- initially unpassivated aluminum (110) surface with iodine adsorbed to an areal density of 2.2 atoms/nm², removal of one surface atom as Al(g), 0.90 nm² supercell: rev-vdW-DF2//r2SCAN+rVV10 (remark: not checked against measurements; an upper bound) removal energy at the easiest site found, with any ligands taken from the surface 3.52 eV
- amorphous HfO2 with 6.7 OH per nm², after adsorbing 3.3 HF per nm², removal of one surface atom as HfF4(g), 1.20 nm² cell: r2SCAN+rVV10 (remark: not checked against measurements; a rebuilt layer, which a real surface needn't reach; an upper bound; one patch of a glass that a learned potential made) removal energy at the easiest site found, with any ligands taken from the surface 5.24 eV
- fluorinated (110) surface of rutile SnO2 bearing 4.7 terminal and 4.7 bridging F atoms per nm², following uptake of 3.1 HF molecules per nm², removal of one surface atom as H2O(g), 1.29 nm² supercell: rev-vdW-DF2//r2SCAN+rVV10 (remark: not checked against measurements; a rebuilt layer, which a real surface needn't reach; an upper bound; sensitive to the slab's thickness) removal energy at the easiest site found, with any ligands taken from the surface 1.89 eV
- Si(111), with one H on each top Si atom, after replacing 7.8 H per nm² by I, removal of one surface atom as SiI2(g), 1.15 nm² cell: r2SCAN+rVV10 (remark: not checked against measurements; an upper bound) removal energy at the easiest site found, with any ligands taken from the surface 5.13 eV
- initially bare Si0.5Ge0.5(100), with buckled dimers (p(2×2)), after adsorbing 13.1 Br per nm², removal of one surface atom as SiBr4(g), 1.23 nm² supercell: HSE06//r2SCAN+rVV10 (remark: not checked against measurements; a rebuilt layer, which a real surface needn't reach; an upper bound; one random arrangement of the alloy) removal energy at the easiest site found, with any ligands taken from the surface -0.05 eV
- Mo(110)-(2×1)-O (0.5 ML, threefold hollow sites) after adsorption of 10.7 Cl atoms/nm², removal of one surface atom as MoCl3(g), 1.12 nm² supercell: r2SCAN+rVV10 (remark: not checked against measurements; a rebuilt layer, which a real surface needn't reach; an upper bound) removal energy at the easiest site found, with any ligands taken from the surface 2.15 eV
- pristine AlN(10-10) after adsorption of 6.5 HF/nm², removal of one surface atom as NH3(g), 0.93 nm² supercell: r2SCAN+rVV10 (remark: not checked against measurements; an upper bound) removal energy at the easiest site found, with any ligands taken from the surface 6.52 eV
- initially unpassivated copper (110) surface with hydrogen adsorbed to an areal density of 5.6 atoms/nm², removal of one surface atom as Cu(g), 0.72 nm² supercell: r2SCAN+rVV10 (remark: not checked against measurements; an upper bound) removal energy at the easiest site found, with any ligands taken from the surface 4.49 eV